DFT results

r2SCAN run on HfO2 (space group P42/nmc) (remark: doubtful: it includes the strain energy of another functional's geometry) finished: ΔEf = -3.8 eV per atom [experiment: HfO2 (monoclinic, P21/c): formation enthalpy = -3.9547 eV/atom (298 K)]
PET-MAD-S 1.6+D3(BJ) (machine-learned potential) run on monoclinic Hf3S4Se2 (space group #12) finished: ΔEf = -1.8 eV per atom
PBEsol run on rhombohedral AlAuLi2As2 (space group #160) finished: ΔEf = -0.4 eV per atom
PET-MAD-S 1.6 (machine-learned potential) run on rhombohedral AlGa (space group #166) finished: ΔEf = 0.1 eV per atom
LDA run on orthorhombic TaHfSi4 (space group #51) finished: ΔEf = -0.5 eV per atom
PBE run on orthorhombic Cr3B4 (space group #71) finished: ΔEf = -0.5 eV per atom [experiment: formation enthalpy = -281.2 kJ/mol (orthorhombic, 298 K)]
MACE-MPA-0 (machine-learned potential) run on SrPbLa4O8 (space group Amm2) finished: ΔEf = -3.1 eV per atom
PBEsol run on tetragonal Nb2Ti2CN3 (space group #139) finished: ΔEf = -1.4 eV per atom
r2SCAN+D3(BJ) run on monoclinic TiZnAs2S8 (space group #5), isolated sheet, 1 layer finished: ΔEf = -0.5 eV per atom
PBE run on 4H-ZnS (space group #186) finished: ΔEf = -0.8 eV per atom [experiment: ZnS (phase not stated): formation enthalpy = -205.6 kJ/mol (298 K)]
SevenNet-0 (machine-learned potential) run on monoclinic NbTa3O10 (space group #6) finished: ΔEf = -2.7 eV per atom
PET-OMat-S (machine-learned potential) run on orthorhombic Al3ScY2N6 (space group #47) finished: ΔEf = -1.2 eV per atom